compound  system  functional  remark  defect-induced band shift relative to the Fermi level in cation plane 7 [eV]  defect-induced band shift relative to the Fermi level in cation plane 8 [eV]
a shorted capacitor of polar (Pca21) Hf0.5Zr0.5O2 (001) between W(110) electrodes  8 cation planes thick, ordered alloy, bcc W strained to fit the film, abrupt single-domain model, polarization counted from cubic fluorite, polarized from bottom to top, with one added O atom between cation planes 5 and 6 from the bottom, one per 79 Å², neutral cell, planes counted from the interface that the polarization points away from  r²SCAN+rVV10  not checked against measurements  0.20  -0.11